Q: What does PBEsol, for the best-conducting or the mean polarisation give for Tm₃Sb [P4₂/n, No. 86] (wavelength: 633, thickness: 10) (remark: above a zero of ε1 at 2.39 eV that is too damped to count)?
A: The lowest plasmon energy for the most conductive or the average polarisation is 14.25 eV.

Task: estimate the r2SCAN, for the best-conducting or the mean polarisation result for La3GeN [Pm-3m] (remark: above a zero of ε1 at 1.48 eV that is too damped to count).
Answer: lowest plasmon energy for the most conductive or the average polarisation 7.42 eV